DFT results

[r2SCAN meta-GGA] O interstitial near the amorphous HfO₂/amorphous In₃GaZn₂O₈ interface, located 1.0 Å inside the amorphous HfO₂ layer from interface 1, coordinated by 1 In + 2 O at charge +2 and by 1 Hf + 1 In + 1 Zn at charge -2 (remark: one site in one model; a metastable level in HSE06; the same calculation in HSE06 missed its lab check): ε(0/-1) − E_VBM, a-In₃GaZn₂O₈ = 0.81 eV
[HISS] N substituting for O, with H added, near the a-Al₂O₃/a-In₃GaZn₂O₈ interface, within non-crystalline In₃GaZn₂O₈, 6.9 Å from interface no. 1 (remark: one site in one model; a metastable level in HSE06; includes a wider rearrangement of the stack; the same calculation in HSE06 missed its lab check): ε(+4/+3) − E_VBM, a-In₃GaZn₂O₈ = 2.03 eV